Simulation summary

adsorbed SiClI2 on the Mo–Si-terminated t-MoSi2(110) surface (t = tetragonal) by optB88-vdW//rev-vdW-DF2 (remark: the same calculation in rev-vdW-DF2 missed its lab check) → E_f (vs. HCl(g), SiH4(g), HI(g), H2(g)) -4.93 eV
gaseous Sb(NH2), name: amidoantimony by r²SCAN-D4//ωB97X-D3(BJ) (remark: not checked against measurements) → vertical detachment energy (VDE) of the anion 0.92 eV
alpha-cristobalite SiO2 (101) surface carrying 4.9 × 10¹⁴ single silanols/cm², gain peak (mostly the antisymmetric deformation of CH3 bonded to O) in the infrared difference spectrum (after less before, reacting groups only, field normal to the surface, 20 cm-1 line width) of the step O-H* + SiPh(OMe)3 → O-SiPh(OMe)2* + MeOH, 1.6 nm² surface cell by r²SCAN+rVV10 (remark: not checked against measurements; the product may have lower forms) → IR intensity increase ΔI per cell, as one line of the same peak height 6.8 km/mol
bcc W(110) / 4 atomic planes of bcc Ta(110) / hcp Ru(0001) junction, layers named in order from the bottom, domain matching 5:5:6 in surface cells, strain within 2.7%, close-packed rows offset in azimuth by 0° then 19° relative to the preceding layer by r2SCAN (remark: this method missed its lab check; an idealized interface) → work of adhesion (between the lower W and the Ta) 6.47 J/m², adhesion energy per unit area between the Ta and the upper Ru 5.16 J/m²
monoclinic (P21/c) HfO2 with Sc on 6.25% of the cation sites and compensating vacancies on 1.56% of the O sites, clamped to the polar phase's (111) plane at 0% biaxial strain, in its own lowest orientation, one quasi-random Hf30Sc2O63 cell by r²SCAN+rVV10 (remark: the monoclinic phase is strongly distorted) → effective coordination number of Sc 5.5, average length of bonds to Sc 2.102 Å, effective coordination number of Hf 6.2, average length of bonds to Hf 2.113 Å, effective coordination number of O 3.2, average length of bonds to O 2.116 Å
c-Si, Ni(Si), most favourable atomic arrangement for each defect charge by DD-r²SCAN (remark: the spin is unsure) → (−1/−2) level relative to the valence band maximum 1.02 eV, pressure coefficient of ε(-1/-2) − EV 10 meV/GPa, pressure derivative of the (-1/-2) level depth below the conduction-band minimum -26 meV/GPa; vs expt.: Si (Fd-3m): defect level above the valence band 0.7 eV (for Ni, double acceptor, second ionization)
gaseous LaCl3(PH3)⁺, doublet, cation of: trichloro(phosphine)lanthanum by ωB97X-D3(BJ) → Hirshfeld charge q(La) 1.03 e, Hirshfeld (stockholder) charge of each Cl atom -0.18 e, q_Hirshfeld(PH3) 0.51 e, spin population (Hirshfeld) of the lanthanum atom 0.01, Hirshfeld Nα − Nβ for each Cl atom 0.14, Hirshfeld spin on the phosphine ligand 0.59
KNb4O6 (P4/mmm), DFT-r2SCAN optimised crystal structure by r²SCAN + spin-orbit coupling → product of bulk resistivity and electron mean free path for current along a, with constant mean free path 20.3 ×10⁻¹⁶ Ω m², (ρ₀λ)_c, constant mean free path 19.7 ×10⁻¹⁶ Ω m², ρλ product (constant mean free path, from the direction-averaged conductivity) 20.1 ×10⁻¹⁶ Ω m²